Calculated properties

Calculations on Pd₆TaSc (space group P4/mmm, #123) (uniaxial strain ε = -3% along [110]) with PBE (remark: doubtful) yield a density of states within about 0.2 eV of the Fermi energy of 0.227 states/eV per atom.